DFT results

Task: estimate the DFT-PBEsol result for Cu2ScAlS3Se in #1.
Answer: isotropic shear modulus μ (Hill approximation) 19.17 GPa, Young's modulus (Voigt–Reuss–Hill average) 52.26 GPa, ν_VRH 0.363, polycrystalline P-wave velocity 4.753 km s⁻¹ and polycrystalline transverse sound velocity 2.205 km s⁻¹